Computed values

| Crystal | System | Functional | Remark | Molecular ΔE_ads (negative for binding) [eV] |
|---|---|---|---|---|
| amorphous SiO2 film surface with an areal OH density of 4.1/nm² | Mo(CO)6 adsorbed on a full inhibitor layer of HCOOH (bound by HCOOH + OH* → CHO2* + H2O; 4.1 per nm²), 1.45 nm² periodic slab model | HSE06-D3(BJ)//r²SCAN+rVV10 | not checked against measurements; one patch of a glass that a learned potential made; the slab has a lower form | -0.60 |